Calculated properties

BaLa2O2 (I4/mmm, #139), treated as non-magnetic by r²SCAN → cell volume per atom 34.8 Å^3/atom
CaSnSe2 (P4/mmm, #123) by r²SCAN+rVV10 → cell volume per atom 26.4 Å^3/atom